r2SCAN meta-GGA run on NaSH [P21/m] finished: absolute value of the nuclear quadrupole coupling constant of hydrogen = 0.152 MHz, highest zero-field quadrupole resonance frequency of the H nuclei = 0.114 MHz, electric field gradient Vzz at S = 18.2 ×10²¹ V/m², asymmetry parameter η of the S EFG tensor = 0.00, absolute value of the nuclear quadrupole coupling constant of sulfur = 30.6 MHz, highest zero-field quadrupole resonance frequency of the S nuclei = 15.3 MHz
r2SCAN meta-GGA run on Hf2MnFeIr2Al2 [P-4m2] finished: Fe–Al nearest-neighbor distance = 2.68 Å, Hf–Fe nearest-neighbor distance = 2.68 Å, Hf–Ir nearest-neighbor distance = 2.68 Å, Ir–Al nearest-neighbor distance = 2.68 Å, Hf–Mn nearest-neighbor distance = 2.75 Å
r2SCAN meta-GGA run on U2BaLi2S7 [I4/mmm] finished: formation energy from the elements = -1.7 eV/atom
r2SCAN meta-GGA run on Co2Sc5 [C2/c] finished: average Bader charge of Sc = 1.17 e, average Bader charge of Co = -2.94 e
r2SCAN meta-GGA run on CuRhFe2 [I4/mmm] finished: electric field gradient Vzz at Fe = 2.89 ×10²¹ V/m², asymmetry parameter η of the Fe EFG tensor = 0.00, electric field gradient Vzz at Rh = -1.81 ×10²¹ V/m², asymmetry parameter η of the Rh EFG tensor = 0.00, electric field gradient Vzz at Cu = 2.49 ×10²¹ V/m², asymmetry parameter η of the Cu EFG tensor = 0.00
r2SCAN meta-GGA run on YNiCu2Zn [Imm2] finished: 11 component of the elastic stiffness tensor in Voigt notation = 136 GPa, 12 component of the elastic stiffness tensor in Voigt notation = 85.0 GPa, 13 component of the elastic stiffness tensor in Voigt notation = 103 GPa, 22 component of the elastic stiffness tensor in Voigt notation = 136 GPa, 23 component of the elastic stiffness tensor in Voigt notation = 101 GPa, 33 component of the elastic stiffness tensor in Voigt notation = 144 GPa
r2SCAN meta-GGA run on Mg3Au2Zn2P4 [P-3m1] finished: imaginary dielectric function ε2 (interband only) at 0.5 eV = 16, imaginary dielectric function ε2 (interband only) at 0.75 eV = 15, imaginary dielectric function ε2 (interband only) at 1 eV = 8.2, imaginary dielectric function ε2 (interband only) at 1.25 eV = 5.5, imaginary dielectric function ε2 (interband only) at 1.5 eV = 4.3, imaginary dielectric function ε2 (interband only) at 2 eV = 8.6
r2SCAN meta-GGA run on FeCrSi [Cmmm] finished: average Bader charge of Cr = 0.39 e, average Bader charge of Fe = -0.41 e, average Bader charge of Si = 0.02 e
HSE06 hybrid DFT run on C6H8BrNO [P21/c] finished: computed band gap Eg = 4.8 eV
r2SCAN meta-GGA run on Zn2AuBa6 [C2/m] finished: formation energy from the elements = -0.2 eV/atom
r2SCAN+rVV10 run on C4H3Br3N2 [P-1] finished: formation energy from the elements = 0.1 eV/atom
r2SCAN+U+rVV10 run on Fe2MgRbBr8 [P1] finished: density of states effective mass for electrons = 8.1 m_0, electron effective density of states (Nc) at 300 K = 5.8e+20 cm⁻³, CB1–CB2 separation within the CBM spin channel = 0.01 eV, E_CBM(opposite spin) − E_CBM = 2.05 eV, effective mass (holes) = 7.4 m_0, DOS effective mass m*_DOS (holes) = 4.5 m_0